Calculated properties

HNMe2 adsorbed on bare In0.5Ga0.5As(110), coverage 0.69 per nm², intact by HSE06-D3//r2SCAN+rVV10 (remark: the same calculation in r2SCAN+rVV10 missed its lab check; the alloy is an ordered stand-in) -> E_slab+ads − E_slab − E_ads,free -1.50 eV
amorphous TiO2 with 4.1 OH per 100 Å² of surface, reaction O-H* + MoOF4 → O-MoOF3* + HF, 1.46 nm² cell by optB88-vdW//r2SCAN+rVV10 (remark: r2SCAN+rVV10 missed its lab check on barriers; one patch of a glass that a learned potential made) -> barrier height measured from the adsorbed state 0.59 eV, saddle-point energy relative to the isolated reactants -0.71 eV
amorphous Ga2O3, O atom (bonded to 3 Ga; 2.40 Å from the defect) at an O vacancy (charge +2; the missing O was bonded to 3 Ga; nearest metals Ga at 1.9 Å, Ga at 2.0 Å, Ga at 2.1 Å, Ga at 2.7 Å and Ga at 2.9 Å) by HSE06 on r2SCAN geometries (remark: such values missed their lab check; a learned potential made the glass) -> C_Q (e²qQ/h) of ¹⁷O 7.18 MHz
SiCl3I on CsCl-type RuSi(110) terminated by both Ru and Si by detailed balance with unit sticking on optB88-vdW//rev-vdW-DF2 (remark: the same calculation in rev-vdW-DF2 missed its lab check on binding energies) -> base-10 logarithm of the desorption rate constant in s⁻¹ at 200 °C 9.0, base-10 logarithm of the desorption rate constant in s⁻¹ at 300 °C 10.2, base-10 logarithm of the desorption rate constant in s⁻¹ at 400 °C 11.1
amorphous InGaZnO4, O atom (bonded to 2 Ga and 1 Zn; 3.73 Å from the defect) at interstitial H (charge +1; as a hydroxyl; nearest metals Ga at 2.5 Å, Ga at 2.6 Å, In at 2.6 Å, Ga at 2.9 Å and Zn at 3.1 Å) by HSE06 on r2SCAN geometries (remark: such values missed their lab check; a learned potential made the glass) -> C_Q (e²qQ/h) of ¹⁷O 4.92 MHz
β-ZrF4(100) bearing one additional ZrF4 unit, reaction Zr(NH3)2* + 4 F* → ZrF4(NH3)2(g) at the added Zr atom (originally bonded to 6 F), 1.54 nm² cell by HSE06-D3(BJ)//r2SCAN+rVV10 (remark: not checked against measurements) -> etch product desorption energy 2.80 eV
SiMe3Cl adsorbed on fluorinated rutile SnO2(110), with 4.7 terminal F and 4.7 bridging F per nm², coverage 0.78 per nm², intact by RPBE-D3//r2SCAN+rVV10 (remark: not checked against measurements; depends on the slab's thickness) -> E_slab+ads − E_slab − E_ads,free -0.45 eV
wurtzite AlN with Sc on 16.7% of the cation sites, stress-free, one quasi-random Al40Sc8N48 cell by r2SCAN+rVV10 (remark: this method missed its lab check) -> high-frequency dielectric constant perpendicular to the c axis 4.59, optical dielectric constant along the c-axis 4.81
a free-standing (112) film of 8 cation layers cut from tetragonal (P42/nmc) HfO2, indexed on a 3.6 × 3.6 × 5.2 Å cell, with 1 H2O taken up on each face per 36 Å² cell by r2SCAN+rVV10 (remark: not checked against measurements; it may have no barrier to the lower form; sensitive to the arrangement of H; only metastable) -> cation interlayer distance d_1,2, counted from the higher-vacuum-level face 1.654 angstrom, cation interlayer distance d_2,3, counted from the higher-vacuum-level face 1.868 angstrom, cation interlayer distance d_3,4, counted from the higher-vacuum-level face 1.813 angstrom, cation interlayer distance d_4,5, counted from the higher-vacuum-level face 1.797 angstrom, cation interlayer distance d_5,6, counted from the higher-vacuum-level face 1.815 angstrom, cation interlayer distance d_6,7, counted from the higher-vacuum-level face 1.872 angstrom
polar orthorhombic (Pca21) Hf0.5Zr0.5O2 with Gd on 3.12% of the cation sites and F on 1.56% of the anion sites, stress-free, one quasi-random Zr16Hf15GdO63F cell by HSE06 (remark: not checked against measurements) -> orientationally averaged ε∞ 4.51
a 4-atom Mo cluster on α-cristobalite SiO2(101) with 4.9 Si-H per nm², lowest form found, unreacted with the surface by HSE06+D3(BJ)//r2SCAN+rVV10 (remark: the same calculation in r2SCAN+rVV10 missed its lab check; rests on an intact structure that is metastable against reacting with the surface; the heaped form may be barely stable, or a saddle) -> −E_form per atom of the adsorbed cluster, relative to isolated adatoms (positive = stable) 1.86 eV, E_bind per atom, free-atom reference (positive = stable) 2.24 eV, E_frag (2 + 2 atoms, fragments adsorbed) 2.91 eV
gaseous SiH3(nPr), name: propylsilane by r2SCAN-D4//ωB97X-D3(BJ) (remark: not checked against measurements) -> vertical ionization energy 10.31 eV, adiabatic ionisation potential (AIP) 9.39 eV
gaseous Zn(C2H5)F, 10 Pa in 100 Pa of N2 by unimolecular rate theory on CCSD(T)//PBE0-D3(BJ) (remark: the same calculation in ωB97M-V missed its lab check on main-group rates) -> log10 of the total unimolecular decomposition rate constant in s⁻¹ at 100 °C, one-step channels -19.4, log10 of the total unimolecular decomposition rate constant in s⁻¹ at 200 °C, one-step channels -12.6, log10 of the total unimolecular decomposition rate constant in s⁻¹ at 300 °C, one-step channels -8.1, log10 of the total unimolecular decomposition rate constant in s⁻¹ at 400 °C, one-step channels -4.9, T(k_tot = 0.01 s⁻¹) for one-step unimolecular decomposition 525 °C
gas-phase abstraction pathway from BCl3 + SiH3 to BCl2 + SiH3Cl by transition-state theory with Eckart tunneling on ωB97M-V//ωB97X-D3(BJ) -> log10 of the high-pressure-limit rate constant (cm³ molecule⁻¹ s⁻¹) at 100 °C -20.6, log10 of the high-pressure-limit rate constant (cm³ molecule⁻¹ s⁻¹) at 200 °C -19.0, log10 of the high-pressure-limit rate constant (cm³ molecule⁻¹ s⁻¹) at 300 °C -17.9, log10 of the high-pressure-limit rate constant (cm³ molecule⁻¹ s⁻¹) at 400 °C -17.2
interstitial F in amorphous In-Zn oxide (In:Zn = 1:3), at a site where it rests at charge -1 as a fluoride ion, with F bonded to Zn at 2.00 Å, In at 2.36 Å, In at 2.47 Å, Fermi level at the conduction band minimum, against ½F2 by HSE06 (relaxed in HSE06) (remark: a learned potential made the glass; not checked against measurements; one site in one model) -> defect formation energy, q = -1 -2.82 eV
hydrogenated amorphous silicon, with 10% H (modelled as H12Si108), one NO molecule, at one cell's lowest site, centred 2.51 Å from the nearest atom of the undisturbed glass, closest contact N to H 2.36 Å by r2SCAN+rVV10 (remark: not checked against measurements; a learned potential made the glass; the search can miss sites where the gas takes an electron or reacts; for the intact gas, which may also react with the glass) -> E_sol (vs. free gas, < 0 if bound) -0.29 eV, solution-energy zero-point correction ΔE_ZPE 0.03 eV
Pca2₁ Hf0.5Zr0.5O2 with 3.12% Pb on cation sites, compensated by vacancies on 1.56% of O sites, stress-free, one quasi-random Zr16Hf15PbO63 cell, lowest unconstrained path found for polarization reversal in 32 formula units by LDA (remark: not checked against measurements; the saddle is unconfirmed) -> polarization reversal barrier 40.0 meV per formula unit
substitutional Al on the Ga site in freestanding GaTe monolayer by rev-vdW-DF2 (remark: a lower bound, as the guest's own compounds aren't counted; not checked against measurements) -> neutral defect formation energy (Ga-rich, Al from fcc Al) -0.18 eV, neutral defect formation energy (Te-rich, Al from fcc Al) -0.75 eV
IrCuB in #43, r2SCAN structure, axes c < a < b by r2SCAN + spin-orbit coupling + Boltzmann transport with a constant mean free path (remark: the same calculation in r2SCAN missed its lab check) -> nH(295 K) from the magnitude of the mean Hall coefficient 3.58 ×10²² cm⁻³, Hall mobility per nm of mean free path at 295 K 0.475 cm²/(V s)
homonuclear pair of neutral tin atoms in isolation, lowest electronic state found by scalar-relativistic r2SCAN -> energy of the HOMO with the atoms 0.8 Å apart -2.04 eV, energy of the HOMO with the atoms 0.9 Å apart -2.19 eV, energy of the HOMO with the atoms 1 Å apart -5.18 eV, energy of the HOMO with the atoms 1.1 Å apart -6.86 eV, energy of the HOMO with the atoms 1.2 Å apart -6.98 eV, energy of the HOMO with the atoms 1.3 Å apart -6.63 eV
clean AlN(10-10), Cl atom (in ClMoO2; bonded to Mo, and to Al of the surface) of reacted MoO2Cl2 (split into ClMoO2 (on Al and N) and Cl (on Al)), coverage 1.08 per nm² by r2SCAN+rVV10 (remark: other products may be lower) -> chlorine–molybdenum bond length 2.71 angstrom, interatomic distance of the Cl-Al bond (adsorbate to substrate) 2.20 angstrom, Δz above the uppermost heavy atom of the adsorbate-free surface 2.2 angstrom
β-silicon nitride in #176, pair made of a substitutional Mg impurity at the Si site and a substitutional C impurity at the Si site, charge -1, C1 symmetry, local vibrational mode: the highest of 3 found about its light atoms, mainly a stretch of N-C by r2SCAN (remark: further local modes may be missing) -> harmonic vibrational frequency shift on substituting ¹³C for the defect's ¹²C -32.5 cm⁻¹, harmonic ¹⁴N → ¹⁵N isotope shift for an N atom 1.32 Å from the defect C atom -16.9 cm⁻¹
single gas-phase pair of neutral Ti and Tl atoms, lowest electronic state found, head-on collision, by centre-of-mass energy by scalar-relativistic r2SCAN (remark: not checked against measurements; r2SCAN's free Ti atom has a configuration that isn't the lowest in CCSD(T); lacks spin-orbit coupling, which matters here) -> minimum approach distance at an energy of 1 eV 2.103 angstrom, minimum approach distance at an energy of 3 eV 1.968 angstrom, minimum approach distance at an energy of 10 eV 1.728 angstrom, minimum approach distance at an energy of 30 eV 1.451 angstrom, minimum approach distance at an energy of 100 eV 1.144 angstrom
reaction Co(CH2CHCH2)* → Co* + CH2CHCH2* on Si-terminated CoSi2(111) precovered with 16.1 Si per nm², 1.12 nm² cell by harmonic transition-state theory on r2SCAN+rVV10//rev-vdW-DF2 (remark: the same calculation in rev-vdW-DF2 missed its lab check on clean surfaces' barriers) -> log10 of the forward rate coefficient in s⁻¹ at 200 °C 2.5, log10 of the forward rate coefficient in s⁻¹ at 300 °C 4.3, log10 of the forward rate coefficient in s⁻¹ at 400 °C 5.5, log10 of the reverse rate constant in s⁻¹ at 300 °C, per site at unit coverages 7.8